| crystal | case | functional | remark | shortest edge of the pseudocubic cell [Å] | middle edge of the pseudocubic cell [Å] | longest edge of the pseudocubic cell [Å] |
|---|---|---|---|---|---|---|
| antipolar orthorhombic Pbca HfO<sub>2</sub> with an yttrium cation fraction of 6.25% and a compensating oxygen-vacancy concentration of 1.56% of O sites | Hf<sub>30</sub>Y<sub>2</sub>O<sub>63</sub> SQS supercell, one configuration, matched to the polar phase's (001) plane at +2% biaxial strain, own lowest-energy orientation | LDA | not checked against measurements | 4.902 | 5.092 | 5.298 |
| antipolar Pbca Hf<sub>0.5</sub>Zr<sub>0.5</sub>O<sub>2</sub> co-doped with 6.25% Al on the cation sublattice and 3.12% H on the anion sublattice | unstressed, disorder represented by a single Hf<sub>15</sub>Zr<sub>15</sub>Al<sub>2</sub>O<sub>62</sub>H<sub>2</sub> quasirandom cell | LDA | not checked against measurements | 4.949 | 4.980 | 5.161 |
| polar orthorhombic (Pca21) ZrO2 with uncompensated vacancies on 3.12% of the O sites | clamped to the polar phase's (001) plane at 0% biaxial strain, in its own lowest orientation, Zr32O62 cell | r²SCAN+rVV10 | not checked against measurements | 5.063 | 5.063 | 5.269 |
| antipolar orthorhombic Pbca Hf<sub>0.25</sub>Zr<sub>0.75</sub>O<sub>2</sub> with a magnesium cation fraction of 6.25% and a compensating oxygen-vacancy concentration of 3.12% of O sites | unstressed, disorder represented by a single Zr<sub>23</sub>Hf<sub>7</sub>Mg<sub>2</sub>O<sub>62</sub> quasirandom cell | PBEsol | not checked against measurements | 5.020 | 5.091 | 5.201 |
| Al-Nb co-doped Pbcn HfO<sub>2</sub> (6.25 cat.% Al, 6.25 cat.% Nb) | Hf<sub>28</sub>Al<sub>2</sub>Nb<sub>2</sub>O<sub>64</sub> SQS supercell, one configuration, matched to the polar phase's (001) plane at 0% biaxial strain, own lowest-energy orientation | r2SCAN | not checked against measurements | 4.991 | 5.257 | 5.590 |
| antipolar orthorhombic Pbca Hf<sub>0.5</sub>Zr<sub>0.5</sub>O<sub>2</sub> with a strontium cation fraction of 3.12% and a compensating oxygen-vacancy concentration of 1.56% of O sites | Zr<sub>16</sub>Hf<sub>15</sub>SrO<sub>63</sub> SQS supercell, one configuration, matched to the polar phase's (001) plane at 0% biaxial strain, own lowest-energy orientation | r²SCAN+rVV10 | not checked against measurements | 5.046 | 5.083 | 5.262 |
| antipolar Pbca ZrO<sub>2</sub> co-doped with 3.12% Y on the cation sublattice and 1.56% Cl on the anion sublattice | unstressed, disorder represented by a single Zr<sub>31</sub>YO<sub>63</sub>Cl quasirandom cell | LDA | not checked against measurements | 5.012 | 5.052 | 5.231 |